Computed values

monoclinic MoReS$_4$ (molybdenum rhenium sulfide) (P2$_1$/m), under an applied pressure of 2 GPa
functional: r2SCAN+D3(BJ)
longest S bond length in the first coordination shell: 2.495 Å
volume change: -3.871 %